Compound & Symmetry & Case & Method & Remark & E$_{form}$ [eV] \\
\hline
Bi$_{4}$Sb$_{2}$SeTe$_{8}$ & P3m1, trigonal & neutral Sb$_\text{i}$, 45-atom host supercell, chemical potentials taken from the elemental phases & OFR2 & doubtful: it includes the strain energy of another functional's geometry & 2.0 \\
ScHfZr6 & Amm2 & neutral Sc vacancy, 32-atom cell, from the pure elements & HSE06 & doubtful: it includes the strain energy of another functional's geometry & 3.0 \\
HfPt$_{4}$Se$_{9}$Te & P3m1, trigonal & neutral V$_\text{Pt}$ (site 4 of 4), 45-atom host supercell, chemical potentials taken from the elemental phases & r2SCAN & doubtful: it includes the strain energy of another functional's geometry & 3.7 \\
Mg$_{4}$CdZnO$_{6}$ & C2/m, monoclinic & neutral V$_\text{Zn}$, 48-atom host supercell, chemical potentials taken from the elemental phases & BLYP & doubtful: it includes the strain energy of another functional's geometry & 3.9 \\